Simulation summary

At the HSE06 hybrid DFT level, Co on the Ge site (Co_{Ge}) in tetragonal Zr3GeO8 [I-42m] (substitution level 1/4) (remark: doubtful: two programs disagree under PBEsol) shows a substitution energy E_sub of 3.56 eV.
According to HSE06 hybrid DFT, the (001) surface of Pd2AsSe [P21/c] (14.2 Å film) has a density of electronic states g(E) within roughly 0.2 eV on either side of the Fermi level of 0.344 states/eV per atom.